First-principles data

When a Zn atom (bonded to 3 O; 3.21 Å from the defect) at an O vacancy holding one H (charge +1; as H on metal; the missing O was bonded to 2 Ga and 1 Zn; nearest metals Zn at 2.2 Å, Ga at 2.2 Å, Ga at 2.4 Å, Zn at 2.8 Å and Ga at 3.2 Å) in amorphous InGaZnO4 is calculated with r²SCAN (remark: such values missed their lab check; a learned potential made the glass), the quadrupole coupling C_Q of ⁶⁷Zn is 51.4 MHz and the field-gradient asymmetry η is 0.30.
When the reaction Ru(CH2CHCHCH2)(PhEt)* → Ru(cyclo[C(CHCH3)CHCHCHCHCH])(CH2CHCHCH2)* + H* on Ru(0001) (PhEt: ethylbenzene) is calculated with rev-vdW-DF2, the C-H distance in the transition state (breaking bond) is 1.43 Å, the magnitude of the transition state's imaginary frequency (rigid slab) is 766 cm-1, the net Bader charge on the adsorbate in the transition state is -0.38 e and the zero-point correction to the forward barrier is -0.11 eV.
When the point defect Se_{O} in low quartz (SiO2) (charge -1, spin 1/2, about C1 symmetry, nucleus: O with 2 Si at 1.60 to 1.62 Å, 4.09 Å from the atom with the most spin) is calculated with r2SCAN on HSE06 geometries (remark: this charge is never the stable one; in a test radical the isotropic part was over 25% off the all-electron value), the isotropic ¹⁷O hyperfine coupling a is -8.87 MHz and the axial ¹⁷O hyperfine coupling b (A∥ = a + 2b) is -0.61 MHz.
We ran r2SCAN+rVV10 on CH4 adsorbed on fluorinated monoclinic HfO2(001), with 7.6 bridging F per nm² (coverage 0.95 per nm², intact) (remark: one of several forms of this termination; the surface is metastable, as it has a lower form) and found that its deformation energy of the surface is 0.04 eV, its deformation energy of the adsorbate is 0.02 eV, its interaction energy of the deformed adsorbate and surface is -0.35 eV, its nonlocal dispersion term of the adsorption energy is -0.15 eV, its zero-point energy change on adsorption is 0.05 eV and its highest harmonic wavenumber of the adsorbate is 3178 cm-1.
We ran RPBE//rev-vdW-DF2 on the reaction C2H4* → CH2CH* + H* on Mo(111) and found that its activation barrier from the adsorbed reactant is 0.73 eV and its energy of the transition state relative to the gas-phase reactant is -0.07 eV.